Calculated properties

1. FePt3 (Cmmm): r2SCAN meta-GGA C_abs/V of a small sphere in water (400–700 nm) 13 μm²/μm³, C_abs/V of a small sphere in water (700–1350 nm) 3.0 μm²/μm³
2. AgSe₃Te₂ (Immm, No. 71): r²SCAN+rVV10 C_abs/V of a small sphere in water (400–700 nm) 9.9 μm²/μm³, C_abs/V of a small sphere in water (700–1350 nm) 3.5 μm²/μm³
3. AlCuGa₂Y (I-4m2, No. 119): r2SCAN meta-GGA C_abs/V of a small sphere in water (400–700 nm) 14 μm²/μm³, C_abs/V of a small sphere in water (700–1350 nm) 4.8 μm²/μm³
4. ZrPt (Cmcm): r2SCAN meta-GGA C_abs/V of a small sphere in water (400–700 nm) 15 μm²/μm³, C_abs/V of a small sphere in water (700–1350 nm) 5.3 μm²/μm³
5. C₅Zr₆ (C2/c, No. 15): r2SCAN meta-GGA C_abs/V of a small sphere in water (400–700 nm) 14 μm²/μm³, C_abs/V of a small sphere in water (700–1350 nm) 7.3 μm²/μm³
6. Al₃Ca₃Zn (C2/m, No. 12): r2SCAN meta-GGA C_abs/V of a small sphere in water (400–700 nm) 23 μm²/μm³, C_abs/V of a small sphere in water (700–1350 nm) 5.7 μm²/μm³
7. AlSnSr₂ (P2₁/m, No. 11): r2SCAN meta-GGA C_abs/V of a small sphere in water (400–700 nm) 16 μm²/μm³, C_abs/V of a small sphere in water (700–1350 nm) 5.2 μm²/μm³
8. B₂Mg₂Rh₅Ta (P4/mbm, No. 127): r2SCAN meta-GGA C_abs/V of a small sphere in water (400–700 nm) 12 μm²/μm³, C_abs/V of a small sphere in water (700–1350 nm) 6.3 μm²/μm³
9. ZrPtGa5 (P4/mmm): r2SCAN meta-GGA C_abs/V of a small sphere in water (400–700 nm) 15 μm²/μm³, C_abs/V of a small sphere in water (700–1350 nm) 4.3 μm²/μm³
10. LaScP (P4/nmm): r2SCAN meta-GGA C_abs/V of a small sphere in water (400–700 nm) 16 μm²/μm³, C_abs/V of a small sphere in water (700–1350 nm) 7.8 μm²/μm³
11. Au₃Lu (Pmmn, No. 59): r2SCAN meta-GGA C_abs/V of a small sphere in water (400–700 nm) 25 μm²/μm³, C_abs/V of a small sphere in water (700–1350 nm) 5.0 μm²/μm³
12. Ba₂CuPt₄Sn₃ (P-4m2, No. 115): r2SCAN meta-GGA C_abs/V of a small sphere in water (400–700 nm) 26 μm²/μm³, C_abs/V of a small sphere in water (700–1350 nm) 7.4 μm²/μm³
13. RuCuZn6 (Cmmm): r2SCAN meta-GGA C_abs/V of a small sphere in water (400–700 nm) 13 μm²/μm³, C_abs/V of a small sphere in water (700–1350 nm) 5.2 μm²/μm³
14. BiSc4N2S (P-6m2): r2SCAN meta-GGA C_abs/V of a small sphere in water (400–700 nm) 25 μm²/μm³, C_abs/V of a small sphere in water (700–1350 nm) 4.9 μm²/μm³
15. AgCa₂Cu₃Sb₄ (P-4m2, No. 115): r2SCAN meta-GGA C_abs/V of a small sphere in water (400–700 nm) 12 μm²/μm³, C_abs/V of a small sphere in water (700–1350 nm) 8.9 μm²/μm³
16. Fe₂SbTi (Fm-3m, No. 225): r2SCAN meta-GGA C_abs/V of a small sphere in water (400–700 nm) 9.5 μm²/μm³, C_abs/V of a small sphere in water (700–1350 nm) 4.5 μm²/μm³
17. Al₃AuSi₂Sr₃ (P-62m, No. 189): r2SCAN meta-GGA C_abs/V of a small sphere in water (400–700 nm) 13 μm²/μm³, C_abs/V of a small sphere in water (700–1350 nm) 3.1 μm²/μm³
18. P₄Pd₄Sr₃ (Pmmm, No. 47): r2SCAN meta-GGA C_abs/V of a small sphere in water (400–700 nm) 19 μm²/μm³, C_abs/V of a small sphere in water (700–1350 nm) 10 μm²/μm³
19. BrC₂CaYb (P-1, No. 2): r2SCAN meta-GGA C_abs/V of a small sphere in water (400–700 nm) 19 μm²/μm³, C_abs/V of a small sphere in water (700–1350 nm) 17 μm²/μm³
20. Ta3Nb2B6 (Cmmm): r2SCAN meta-GGA C_abs/V of a small sphere in water (400–700 nm) 15 μm²/μm³, C_abs/V of a small sphere in water (700–1350 nm) 5.2 μm²/μm³
21. Mo₂NbTa₂ (C2/m, No. 12): r2SCAN meta-GGA C_abs/V of a small sphere in water (400–700 nm) 11 μm²/μm³, C_abs/V of a small sphere in water (700–1350 nm) 4.0 μm²/μm³
22. Sr2LaPt4Sn3 (P-4m2): r2SCAN meta-GGA C_abs/V of a small sphere in water (400–700 nm) 23 μm²/μm³, C_abs/V of a small sphere in water (700–1350 nm) 7.4 μm²/μm³
23. Ge₃InSr₄ (Pmm2, No. 25): r2SCAN meta-GGA C_abs/V of a small sphere in water (400–700 nm) 12 μm²/μm³, C_abs/V of a small sphere in water (700–1350 nm) 6.2 μm²/μm³
24. In5Ga2Bi2 (Cmce): r²SCAN+rVV10 C_abs/V of a small sphere in water (400–700 nm) 6.7 μm²/μm³, C_abs/V of a small sphere in water (700–1350 nm) 1.7 μm²/μm³
25. Cu2S (Imm2): r2SCAN meta-GGA C_abs/V of a small sphere in water (400–700 nm) 4.1 μm²/μm³, C_abs/V of a small sphere in water (700–1350 nm) 1.5 μm²/μm³
26. Bi₃Ca₂Sn₂ (C2/m, No. 12): r²SCAN+rVV10 C_abs/V of a small sphere in water (400–700 nm) 10 μm²/μm³, C_abs/V of a small sphere in water (700–1350 nm) 3.1 μm²/μm³
27. C₃Nb₄ (R3m, No. 160): r2SCAN meta-GGA C_abs/V of a small sphere in water (400–700 nm) 13 μm²/μm³, C_abs/V of a small sphere in water (700–1350 nm) 3.7 μm²/μm³
28. Bi₄La₂Ni (P-4m2, No. 115): r²SCAN+rVV10 C_abs/V of a small sphere in water (400–700 nm) 19 μm²/μm³, C_abs/V of a small sphere in water (700–1350 nm) 5.9 μm²/μm³
29. Au₂BPd₃ (Immm, No. 71): r2SCAN meta-GGA C_abs/V of a small sphere in water (400–700 nm) 22 μm²/μm³, C_abs/V of a small sphere in water (700–1350 nm) 5.7 μm²/μm³
30. CrIrRh (I4mm, No. 107): r2SCAN meta-GGA C_abs/V of a small sphere in water (400–700 nm) 8.2 μm²/μm³, C_abs/V of a small sphere in water (700–1350 nm) 2.4 μm²/μm³
31. AgZn4Al2 (R-3m): r2SCAN meta-GGA C_abs/V of a small sphere in water (400–700 nm) 3.5 μm²/μm³, C_abs/V of a small sphere in water (700–1350 nm) 1.1 μm²/μm³
32. Ba2CaAu4Ge3 (P-4m2): r2SCAN meta-GGA C_abs/V of a small sphere in water (400–700 nm) 17 μm²/μm³, C_abs/V of a small sphere in water (700–1350 nm) 7.0 μm²/μm³